Task: estimate the r2SCAN+rVV10 result for CaMgTe2 in R-3m.
Answer: rms displacement along one axis at 298 K (Ca) 0.110 Å, rms displacement along one axis at 298 K (Mg) 0.127 Å and rms displacement along one axis at 298 K (Te) 0.100 Å